Computed values

Crystal, Symmetry, Theory, Remark, Mixing enthalpy with respect to P-43n Ag₃SbO₄ and P-43n Li₃SbO₄ [meV atom⁻¹]
Ag₅LiSb₂O₈, "P-4, tetragonal", MACE-MPA-0 (machine-learned potential), doubtful: the cell and its end members may not have kept one structure, -2.207